{"compound": "ferroelectric orthorhombic hafnium oxide", "system": "Ta_Hf, charge 0, spin 1/2, about C1 symmetry, nucleus: Hf with 7 O at 2.04 to 2.25 Å, 3.52 Å from the atom with the most spin", "method": "DD-PBE0 on HSE06 geometries", "remark": "hardly checked against measurements for such a metal; the electron may be partly the host's own; the isotropic part lacks core polarization", "isotropic ¹⁷⁷Hf hyperfine coupling a [MHz]": 11.2, "axial ¹⁷⁷Hf hyperfine coupling b (A∥ = a + 2b) [MHz]": -0.31}